Computed values

amorphous multicomponent oxide with In, Ga and Zn cations in a mole ratio of 4:2:3, In atom (bonded to 5 O and 1 H; to 6 O without the defect; 2.01 Å from the defect) at interstitial H (charge -1; as H on metal; nearest metals In at 2.0 Å, In at 2.0 Å, In at 2.3 Å, Zn at 3.0 Å and Zn at 3.0 Å) by LAK on r²SCAN geometries (remark: such values missed their lab check, which had only other elements; a learned potential made the glass; usually not the lowest form at this charge; includes a lasting rearrangement of the glass; the sign means little, as η is near 1) → quadrupole coupling C_Q of ¹¹⁵In 219 MHz
amorphous multicomponent oxide with In, Ga and Zn cations in a mole ratio of 4:1:1, In atom (bonded to 6 O; 3.78 Å from the defect) (the lower in coupling of 2 such) at an O vacancy holding two H (charge +2; as one H on metal and a hydroxyl; the missing O was bonded to 2 In, 1 Ga and 1 Zn; nearest metals In at 1.6 Å, Ga at 2.4 Å, In at 2.5 Å, Zn at 2.8 Å and In at 3.7 Å) by HSE06 on r²SCAN geometries (remark: such values missed their lab check, which had only other elements; a learned potential made the glass) → quadrupole coupling C_Q of ¹¹⁵In -135 MHz
low-density a-InGaZnO4 (ρ = 5.53 g/cm³), In atom (with a share of the trapped electrons; neighbours O at 2.11, 2.14, 2.32 and 2.47 Å; nearest metal Ga at 2.64 Å; 1.71 Å from the defect) at an O vacancy (charge 0; the missing O was bonded to 1 In and 2 Ga; nearest metals Ga at 1.6 Å, In at 1.7 Å, Ga at 2.5 Å, Zn at 3.0 Å and Ga at 3.5 Å) by DFT (r2SCAN) (remark: such values missed their lab check, which had only other elements; a learned potential made the glass; the sign means little, as η is near 1) → quadrupole coupling C_Q of ¹¹⁵In 223 MHz, field-gradient asymmetry η 0.89
In-Ga-O in the amorphous phase (In:Ga at. ratio 3:1), In atom (bonded to 5 O at 2.08 to 2.20 Å), defect-free, melt-quenched sample 3 by r²SCAN with semicore states (remark: such values missed their lab check, which had only other elements; a learned potential made the glass) → quadrupole coupling C_Q of ¹¹⁵In -192 MHz
amorphous multicomponent oxide with In, Ga and Zn cations in a mole ratio of 1:1:2, In atom (bonded to 6 O at 2.15 to 2.54 Å), defect-free, melt-quenched sample 6 by LAK on r²SCAN geometries (remark: such values missed their lab check, which had only other elements; a learned potential made the glass) → quadrupole coupling C_Q of ¹¹⁵In 190 MHz
amorphous In-Zn oxide (In:Zn = 5:1), In atom (bonded to 5 O; to 6 O without the defect; 2.32 Å from the defect) at an O vacancy (charge +2; the missing O was bonded to 4 In; nearest metals In at 2.1 Å, In at 2.2 Å, In at 2.3 Å, In at 2.3 Å and In at 3.4 Å) by LAK on r²SCAN geometries (remark: such values missed their lab check, which had only other elements; a learned potential made the glass; includes a lasting rearrangement of the glass) → quadrupole coupling C_Q of ¹¹⁵In -220 MHz
amorphous multicomponent oxide with In, Ga and Zn cations in a mole ratio of 5:1:6, In atom (bonded to 6 O; to 5 O without the defect; 2.67 Å from the defect) at interstitial H (charge +1; as a hydroxyl; nearest metals In at 2.5 Å, In at 2.7 Å, In at 2.7 Å, Zn at 2.8 Å and Zn at 3.0 Å) by LAK on r²SCAN geometries (remark: such values missed their lab check, which had only other elements; a learned potential made the glass; the sign means little, as η is near 1) → quadrupole coupling C_Q of ¹¹⁵In -160 MHz
In-Zn-O in the amorphous phase (In:Zn at. ratio 1:1), In atom (bonded to 5 O; 3.19 Å from the defect) at an O vacancy holding one H (charge +1; as H on metal; the missing O was bonded to 4 In; nearest metals In at 2.1 Å, In at 2.2 Å, In at 2.8 Å, Zn at 3.2 Å and In at 3.2 Å) by DFT (r2SCAN) (remark: such values missed their lab check, which had only other elements; a learned potential made the glass; includes a lasting rearrangement of the glass) → quadrupole coupling C_Q of ¹¹⁵In 228 MHz, field-gradient asymmetry η 0.46
glassy In2O3, In atom (bonded to 6 O at 2.10 to 2.30 Å), defect-free, melt-quenched sample 3 by LAK on r²SCAN geometries (remark: such values missed their lab check, which had only other elements; a learned potential made the glass) → quadrupole coupling C_Q of ¹¹⁵In -210 MHz
amorphous In-Zn oxide (In:Zn = 2:1), In atom (bonded to 5 O and 1 H; to 6 O without the defect; 2.13 Å from the defect) at an O vacancy holding one H (charge +1; as H on metal; the missing O was bonded to 3 In and 1 Zn; nearest metals Zn at 1.8 Å, In at 2.1 Å, In at 2.3 Å, In at 2.6 Å and In at 3.4 Å) by DFT (r2SCAN) (remark: such values missed their lab check, which had only other elements; a learned potential made the glass) → quadrupole coupling C_Q of ¹¹⁵In 283 MHz, field-gradient asymmetry η 0.82
amorphous In-Ga-Zn oxide (In:Ga:Zn = 2:1:3), In atom (bonded to 5 O; 3.68 Å from the defect) at an O vacancy (charge +2; the missing O was bonded to 2 In and 1 Zn; nearest metals Zn at 2.1 Å, In at 2.2 Å, In at 2.3 Å, In at 3.3 Å and Zn at 3.5 Å) by LAK on r²SCAN geometries (remark: such values missed their lab check, which had only other elements; a learned potential made the glass) → quadrupole coupling C_Q of ¹¹⁵In 98 MHz
amorphous In-Ga-Zn oxide (In:Ga:Zn = 3:1:1), In atom (bonded to 6 O at 2.07 to 2.41 Å), defect-free, quenched sample 3 by DFT (r2SCAN) (remark: such values missed their lab check, which had only other elements; a learned potential made the glass; the sign means little, as η is near 1) → quadrupole coupling C_Q of ¹¹⁵In -198 MHz, field-gradient asymmetry η 1
amorphous multicomponent oxide with In, Ga and Zn cations in a mole ratio of 3:1:2, In atom (bonded to 5 O at 2.07 to 2.34 Å), defect-free, melt-quenched sample 6 by r²SCAN with semicore states (remark: such values missed their lab check, which had only other elements; a learned potential made the glass; the sign means little, as η is near 1) → quadrupole coupling C_Q of ¹¹⁵In 204 MHz
amorphous multicomponent oxide with In, Ga and Zn cations in a mole ratio of 3:2:1, In atom (bonded to 6 O; to 5 O without the defect; 3.53 Å from the defect) at interstitial H (charge -1; as a hydroxyl; nearest metals Zn at 2.3 Å, Ga at 2.5 Å, In at 2.7 Å, In at 2.7 Å and In at 2.7 Å) by DFT (r2SCAN) (remark: such values missed their lab check, which had only other elements; a learned potential made the glass; it may ionize in a larger cell; metals trap two of the electrons, and in HSE06 such forms are almost never as stable as charge +1; includes a lasting rearrangement of the glass) → quadrupole coupling C_Q of ¹¹⁵In 171 MHz, field-gradient asymmetry η 0.13
In-Ga-O in the amorphous phase (In:Ga at. ratio 2:1), In atom (bonded to 6 O; to 5 O without the defect; 3.72 Å from the defect) at an O vacancy holding one H (charge +1; as H on metal; the missing O was bonded to 1 In and 2 Ga; nearest metals Ga at 2.1 Å, Ga at 2.5 Å, In at 3.1 Å, Ga at 3.2 Å and Ga at 3.6 Å) by LAK on r²SCAN geometries (remark: such values missed their lab check, which had only other elements; a learned potential made the glass) → quadrupole coupling C_Q of ¹¹⁵In -190 MHz
amorphous In-Ga-Zn oxide (In:Ga:Zn = 2:1:1), In atom (neighbours O at 2.16, 2.16, 2.22 and 2.34 Å; H at 1.74 Å; nearest metal In at 3.15 Å; 1.74 Å from the defect) at an O vacancy holding one H (charge +1; as H on metal; the missing O was bonded to 1 In and 2 Ga; nearest metals In at 1.9 Å, Ga at 2.4 Å, Ga at 2.7 Å, Zn at 3.2 Å and Zn at 3.3 Å) by HSE06 on r²SCAN geometries (remark: such values missed their lab check, which had only other elements; a learned potential made the glass) → quadrupole coupling C_Q of ¹¹⁵In -425 MHz, field-gradient asymmetry η 0.57